[TM] ordered Ba₀.₇₅Sr₀.₂₅Mg₂ (R3m): density of states within about 0.4 eV of the Fermi level = 0.885 states/eV per atom
[PET-OMat-S (machine-learned potential)] Ni₇Ti₅ (P-3m1), palladium-on-nickel substitution (PdNi) (12-fold site), 1 in 21: substitution energy = 0.05 eV
[r2SCAN+SOC] HfNb3C2N2 (Cm), (010) surface, 4.6 Å film (remark: doubtful: it includes the strain energy of another functional's geometry): surface energy = 3.01 J/m2
[LDA] Pt₂Ta₂ZrSe₁₀ (P3m1): density of states within about 0.4 eV of the Fermi level = 0.328 states/eV per atom
[HSE06] LaRh2Si2 (I4/mmm): calculated band gap = 0.00 eV
[PBEsol] Ni₂CoB (Cmcm): bulk modulus = 248 GPa
[PBEsol] Al₃Co₂Fe(101) surface (P4/mmm), 8.0 Å film: work function = 4.27 eV
[LDA] CrTe₂I (C2/m): largest spin moment on one atom = 3.033 μB
[PBEsol] WNb(110) surface (Amm2), 7.8 Å film: surface energy = 3.29 J/m2
[optB88-vdW] hexagonal ZrO (P-62m): density of states within about 0.4 eV of the Fermi level = 0.102 states/eV per atom
[r2SCAN+SOC] L12 AgPt₃: formation energy = 0.03 eV/atom
[PBEsol] tetragonal scheelite VBiO₄, zirconium-on-bismuth substitution (Zr_Bi), 1 in 4: net spin moment of the cell = 1 μB, largest spin moment on one atom = 0.300 μB